Calculated properties

PtSTe/MoTe2 heterobilayer by HSE06 with r2SCAN's spin-orbit shift => theoretical lower sheet's gap 1.37 eV, theoretical upper sheet's gap 1.23 eV
WTeSe/GaS heterobilayer by HSE06 with r2SCAN's spin-orbit shift => theoretical lower sheet's gap 3.30 eV, theoretical upper sheet's gap 1.49 eV
Bi2Te2S/In2Se3-tet heterobilayer by HSE06 with r2SCAN's spin-orbit shift => theoretical lower sheet's gap 1.50 eV
GaGeTe on MgAl2Se4 by HSE06 with r2SCAN's spin-orbit shift => theoretical lower sheet's gap 2.10 eV, theoretical upper sheet's gap 1.58 eV
LaOI/PtSSe heterobilayer by HSE06 with r2SCAN's spin-orbit shift => theoretical lower sheet's gap 2.11 eV, theoretical upper sheet's gap 4.50 eV
Sb2Te3/BiOBr heterobilayer by HSE06 with r2SCAN's spin-orbit shift => theoretical lower sheet's gap 3.08 eV, theoretical upper sheet's gap 0.718 eV
MgI2/ZrSSe heterobilayer by HSE06 with r2SCAN's spin-orbit shift => theoretical lower sheet's gap 1.38 eV, theoretical upper sheet's gap 4.25 eV
PtSeS on PtSTe by HSE06 with r2SCAN's spin-orbit shift => theoretical lower sheet's gap 1.23 eV, theoretical upper sheet's gap 2.11 eV
WTeSe on WSTe by HSE06 with r2SCAN's spin-orbit shift => theoretical lower sheet's gap 1.65 eV, theoretical upper sheet's gap 1.49 eV
CdCl2 on ZrNI by HSE06 with r2SCAN's spin-orbit shift => theoretical lower sheet's gap 1.17 eV, theoretical upper sheet's gap 5.39 eV
WS2 on ZrSe2 by HSE06 with r2SCAN's spin-orbit shift => theoretical lower sheet's gap 1.08 eV, theoretical upper sheet's gap 2.04 eV
MoS2/PtS2 heterobilayer by HSE06 with r2SCAN's spin-orbit shift => theoretical lower sheet's gap 2.62 eV, theoretical upper sheet's gap 2.07 eV
WTeS/TiNBr heterobilayer by HSE06 with r2SCAN's spin-orbit shift => theoretical lower sheet's gap 1.60 eV, theoretical upper sheet's gap 1.65 eV
PtTeS/HfSSe heterobilayer by HSE06 with r2SCAN's spin-orbit shift => theoretical lower sheet's gap 1.41 eV, theoretical upper sheet's gap 1.23 eV
BiClTe/MoS2 heterobilayer by HSE06 with r2SCAN's spin-orbit shift => theoretical lower sheet's gap 2.07 eV, theoretical upper sheet's gap 1.54 eV
HfSe2/ZrSe2 heterobilayer by HSE06 with r2SCAN's spin-orbit shift => theoretical lower sheet's gap 1.08 eV, theoretical upper sheet's gap 1.13 eV